Simulation summary

1. orthorhombic MgY2O4 (#63): r2SCAN meta-GGA mass density 4.790 g cm⁻³, mean nearest-neighbor separation 2.197 Å, a-axis length 3.207 Å, lattice parameter b 10.73 Å, cell length c 10.73 Å, mean nearest-neighbour (NN) distance of magnesium for a coordination number of 2 2.072 Å
2. Zr4Mo (I4/m): r2SCAN meta-GGA mass density 7.105 g cm⁻³, mean nearest-neighbor separation 2.847 Å, a-axis length 7.937 Å, cell length c 3.420 Å, mean bond length between the Zr site and its 14 nearest neighbours 3.263 Å
3. BeCd4SSe4 (Imm2): r2SCAN meta-GGA mass density 5.255 g cm⁻³, mean nearest-neighbor separation 2.521 Å, a-axis length 4.086 Å, lattice parameter b 4.124 Å, cell length c 30.25 Å, mean bond length between the Be site and its 4 nearest neighbours 2.304 Å
4. monoclinic Sr2Cu2HfSe5 (#12): r2SCAN meta-GGA mass density 6.213 g cm⁻³, mean nearest-neighbor separation 2.569 Å, a-axis length 13.55 Å, lattice parameter b 4.031 Å, cell length c 9.557 Å, conventional-cell β 116.2 degrees